Calculated properties

formula & space group & system & theory & remark & result \\
\hline
ordered Hf$_{0.5}$Zr$_{0.5}$O$_2$ & Pc & Sr-H pair (Sr$_{Hf}$–H$_{i}$), polar orthorhombic phase, Hf and Zr in alternate (001) planes, charge 0, spin 1/2, about C1 symmetry, nucleus: Zr with 7 O at 2.02 to 2.29 Å, 4.02 Å from the atom with the most spin & PBEsol on HSE06 geometries & this charge is never the stable one & quadrupolar coupling constant of ⁹¹Zr 24.7 MHz; spin density integrated over the atom's Voronoi cell 0.010 electrons \\
monoclinic ZrO$_2$ & P2$_1$/c & N-Ta pair (N$_{O}$–Ta$_{Zr}$), charge -1, spin 1/2, on the O site with 4 Zr at a mean 2.21 Å, about C1 symmetry, nucleus: Zr with 6 O at 2.08 to 2.29 Å and 1 N at 2.12 Å, 3.93 Å from the atom with the most spin & DFT-HSE06 & not checked against measurements; the sign means little, as η is near 1 & quadrupolar coupling constant of ⁹¹Zr 30.4 MHz; quadrupolar asymmetry parameter η$_Q$ 0.99 \\